Calculated properties

| crystal | symmetry | measured | functional | remark | formation energy [eV per atom] |
|---|---|---|---|---|---|
| Ca4Al3GaO10 | Cm, monoclinic | - | N12 | doubtful: it includes the strain energy of another functional's geometry | -2.85 |
| CrMn2Ni | P4/mmm, tetragonal | - | optB88-vdW | doubtful: it includes the strain energy of another functional's geometry | 0.02 |
| Hf5NbB4 | P4/m, tetragonal | - | mBEEF | - | -0.48 |
| CaYAuGe | F-43m, cubic | - | r2SCAN | - | -0.84 |
| ZrFeNiSi2 | I-4m2, tetragonal | - | MACE-MPA-0 (machine-learned potential) | - | -0.74 |
| Ag4Cu | P4/nmm, tetragonal | - | r2SCAN+D3(BJ) | - | 0.05 |
| α-gallium(III) oxide | - | Ga2O3 (C2/m): formation enthalpy -1080 kJ/mol (298 K) | rMS-RPBEl | doubtful: it includes the strain energy of another functional's geometry | -1.67 |
| Rb4IrO4 | C2/m, monoclinic | - | HSE06 | - | -1.17 |
| Nb8Al | Fmmm, orthorhombic | - | HSE06 | - | -0.07 |
| Sr2CaP2O8 | R-3m, rhombohedral | - | r2SCAN | - | -3.19 |
| NaCrF6 | Fm-3m, cubic | - | PBEsol | - | -2.45 |
| La2Zr2GeO9 | C2/m, monoclinic | - | PBEsol | - | -3.12 |